Simulation summary

hexagonal lanthanum oxide, hydrogen–germanium complex (H_i–Ge_La), charge +1, spin 1/2, about Cs symmetry, nucleus: H with 1 O at 0.98 Å and 4 La at 2.88 to 2.91 Å, part of the defect, 2.31 Å from the atom with the most spin by r2SCAN on HSE06 geometries (remark: this charge is never the stable one) → ¹H isotropic hyperfine coupling constant -2.96 MHz, ¹H anisotropic hyperfine constant b (A∥ = a + 2b) 11.7 MHz, net spin within the atom's Voronoi cell 0.099 electrons
diamond-cubic Ge [Fd-3m], C on Ge's site next to interstitial H, at the measured lattice, charge 0, spin 1/2, about C3v symmetry, nucleus: H with 1 C at 1.11 Å, part of the defect, 2.17 Å from the atom with the most spin by r2SCAN on HSE06 geometries → ¹H isotropic hyperfine coupling constant -25.2 MHz, ¹H anisotropic hyperfine constant b (A∥ = a + 2b) 19.0 MHz, net spin within the atom's Voronoi cell 0.130 electrons
m-zirconia, hydrogen–aluminum complex (H_i–Al_Zr), charge -1, spin 1/2, about C1 symmetry, nucleus: H with 1 O at 0.97 Å, part of the defect, 2.6 Å from the atom with the most spin by DD-PBE0 on HSE06 geometries (remark: this charge is never the stable one) → ¹H isotropic hyperfine coupling constant 2.83 MHz, ¹H anisotropic hyperfine constant b (A∥ = a + 2b) 2.16 MHz, net spin within the atom's Voronoi cell 0.009 electrons
HZO [Pc, monoclinic], hydrogen–aluminum complex (H_i–Al_Hf), polar orthorhombic phase, Hf and Zr in alternate (001) planes, charge +1, spin 1/2, about C1 symmetry, nucleus: H with 1 O at 0.98 Å and 1 Zr at 2.45 Å, part of the defect, 3.08 Å from the atom with the most spin by DD-PBE0 on HSE06 geometries (remark: a lower, rearranged state exists) → ¹H isotropic hyperfine coupling constant 1.17 MHz, ¹H anisotropic hyperfine constant b (A∥ = a + 2b) 4.36 MHz, net spin within the atom's Voronoi cell 0.005 electrons
2H-aluminum nitride, hydrogen–lithium complex (H_i–Li_Al), charge +1, spin 1, about Cs symmetry, nucleus: H with 1 N at 1.02 Å and 1 Li at 1.91 Å, part of the defect, 2.75 Å from the atom with the most spin by HSE06 (remark: the ground state is unsure) → ¹H isotropic hyperfine coupling constant 1.38 MHz, ¹H anisotropic hyperfine constant b (A∥ = a + 2b) 1.64 MHz, net spin within the atom's Voronoi cell 0.009 electrons, s-orbital spin population in the atom's PAW sphere 0.001 electrons